r²SCAN+D3(BJ)-ATM gives Sb-site Sn (site 3 of 5) in In₂Ga₄AsSb₅ (P3m1, No. 156) (sublattice concentration 1/15) (remark: doubtful) a substitution energy of 0.75 eV.

DFT (r2SCAN) predicts that Sb-site Bi (site 3 of 4) in In₅Ga₂Sb₇ (I4̄m2, No. 119) (sublattice concentration 1/14) has a substitution energy of 0.39 eV.